Calculated properties

According to r2SCAN+rVV10, BeZn4Se2Te3 [#8] has a mean electron effective mass of 0.14 m_e.
According to r2SCAN, CaSnTe2 [#123] has a mean electron effective mass of 0.11 m_e.
According to TASK, BiN2F5 [Immm] has a mean electron effective mass of 1.72 m_e.
According to r2SCAN, ZnCd4S2Se3 [Imm2] has a mean electron effective mass of 0.12 m_e.
According to HSE06, MgHfIrAl [#216] has a mean electron effective mass of 1.14 m_e.
At the HLE17 level, Bi2Sb2SeTe5 [#12] shows a mean electron effective mass of 0.14 m_e.
At the PBEsol level, K2Au2I3Cl [#8] shows a mean electron effective mass of 0.54 m_e.
At the r2SCAN+D3(BJ) level, Zn2SnGePAs3 [#1] shows a mean electron effective mass of 0.06 m_e.